Calculations on Nb8Ba5K2O26 (space group C2/m) (temperature: 1600) with PET-MAD, by classical dynamics yield a mean linear thermal expansion coefficient from 300 to 1600 K by molecular dynamics with a universal interatomic potential of 16.8 ×10⁻⁶ K⁻¹.
With PET-OMat, by classical dynamics, we obtain for GaCo3Sc2 (space group P63/mmc) (temperature: 1600) a mean linear thermal expansion coefficient from 300 to 1600 K by molecular dynamics with a universal interatomic potential of 15.6 ×10⁻⁶ K⁻¹.
Calculations on PtCuBe2 (space group Fm-3m) (temperature: 1600) with PET-MAD, by classical dynamics yield a mean linear thermal expansion coefficient from 300 to 1600 K by molecular dynamics with a universal interatomic potential of 17.7 ×10⁻⁶ K⁻¹.
With PET-MAD, by classical dynamics, we obtain for Mo2W4LaN9 (space group Amm2) (temperature: 1600) a mean linear thermal expansion coefficient from 300 to 1600 K by molecular dynamics with a universal interatomic potential of 6.6 ×10⁻⁶ K⁻¹.